Simulation summary

SiH2N(CH3)2* → N(CH3)2* + SiH2* on Si-terminated tetragonal MoSi2(112) by harmonic transition-state theory on RPBE//rev-vdW-DF2 → log10 of the forward rate constant in s⁻¹ at 200 °C 9.7, log10 of the forward rate constant in s⁻¹ at 300 °C 10.3, log10 of the forward rate constant in s⁻¹ at 400 °C 10.7, base-10 logarithm of the per-site reverse rate constant in s⁻¹ at 300 °C and unit coverages 6.8
CH/TiN(100) with mixed N/Ti termination by optB88-vdW//rev-vdW-DF2 (remark: the same calculation in rev-vdW-DF2 missed its lab check) → E_f (vs. CH4(g), H2(g)) 2.41 eV